Formula; Symmetry; Case; Method; Remark; Result
lead tin sulfide (PbSnS2); Amm2; (010) face, 6.1 Å film; HSE06@PBE; doubtful; computed direct band gap 1.838 eV
RbLuOS; R3m; (11-20) surface, 7.4 Å film; DFT (PBE); -; surface energy γ 0.21 J/m2
lead tin sulfide (Pb3Sn2S5); C2/m; -; MS2; -; computed energy of the lowest unoccupied state relative to the highest occupied state 0.041 eV
LiSrTiH6; F-43m; Sn substituting for Ti, 1 in 4; DFT (PBE); -; "computed widest gap in the density of states around EF 1.361 eV; computed energy of the lowest unoccupied state relative to the highest occupied state 0.000 eV"